Sr₂AgSi₂ (C2/m) | r2SCAN meta-GGA | perceptual lightness L* 68 | CIE a* -2 | CIELAB yellow-blue coordinate b* -1 | CIELAB chroma 2
LaYRh₄Si₄ (P4/mmm) | r2SCAN meta-GGA | perceptual lightness L* 75 | CIE a* 1 | CIELAB yellow-blue coordinate b* 8 | CIELAB chroma 8
NiIr (R-3m) | r2SCAN meta-GGA | perceptual lightness L* 88 | CIE a* 1 | CIELAB yellow-blue coordinate b* 1 | CIELAB chroma 1
Sc3MgAl2 (P4/mmm) | r2SCAN meta-GGA | perceptual lightness L* 83 | CIE a* -4 | CIELAB yellow-blue coordinate b* 5 | CIELAB chroma 6
CuAsBr (R3̄m) | r²SCAN+rVV10 | perceptual lightness L* 60 | CIE a* 0.00 | CIELAB yellow-blue coordinate b* 0.00 | CIELAB chroma 0.00
BaLa₅Ag₆ (Cmmm) | r2SCAN meta-GGA | perceptual lightness L* 77 | CIE a* -7 | CIELAB yellow-blue coordinate b* 10 | CIELAB chroma 12
bcc W | r2SCAN meta-GGA | perceptual lightness L* 79 | CIE a* -2 | CIELAB yellow-blue coordinate b* 3 | CIELAB chroma 3
ScMg₂Au₂Zn₂ (R3̄m) | r2SCAN meta-GGA | perceptual lightness L* 76 | CIE a* 4 | CIELAB yellow-blue coordinate b* 4 | CIELAB chroma 6
La2Ir2Al3 (C2/m) | r2SCAN meta-GGA | perceptual lightness L* 74 | CIE a* 4 | CIELAB yellow-blue coordinate b* 2 | CIELAB chroma 4
CaY₂Ga₂ (P4/mbm) | r2SCAN meta-GGA | perceptual lightness L* 80 | CIE a* -1 | CIELAB yellow-blue coordinate b* 19 | CIELAB chroma 19
Ba₂PdGa₇ (P4̄m2) | r2SCAN meta-GGA | perceptual lightness L* 82 | CIE a* 0.00 | CIELAB yellow-blue coordinate b* 2 | CIELAB chroma 2
ZrNi₃ (R3̄m) | r2SCAN meta-GGA | perceptual lightness L* 83 | CIE a* -2 | CIELAB yellow-blue coordinate b* -2 | CIELAB chroma 3